compound & symmetry & system & method & remark & result \\
\hline
orthorhombic O$_{7}$STe$_{2}$ & Pmn2$_{1}$, No. 31 & vanadium dopant on a tellurium site, at the chemical potential limit most favorable to the defect & r2SCAN+rVV10 with HSE06 band edges & further charges may be stable & formation energy with Fermi level at valence band top (charge +1) -0.92 eV; formation energy with Fermi level at valence band top (charge 0) 1.06 eV; formation energy with Fermi level at valence band top (charge -1) 3.55 eV \\
Sr6IrZn & C2/m & - & r2SCAN+rVV10 & - & field gradient Vzz (Ir) 1.59 ×10²¹ V/m²; field gradient's asymmetry (Ir) 0.64; quadrupole coupling size (Ir) 31.4 MHz; highest NQR line (Ir) 16.7 MHz \\
ziesite (Cu$_{2}$O$_{7}$V$_{2}$) & - & temp. 300 K & r2SCAN & - & frequency below which heat is carried in 100 nm grains (50%) 74 cm-1; frequency below which heat is carried in 100 nm grains (90%) 314 cm-1 \\
rhombohedral AuGaO$_{2}$ & R$\bar{3}$m, No. 166 & - & r2SCAN & - & field gradient Vzz (Au) -17.1 ×10²¹ V/m²; field gradient's asymmetry (Au) 0.00; quadrupole coupling size (Au) 226 MHz; highest NQR line (Au) 113 MHz \\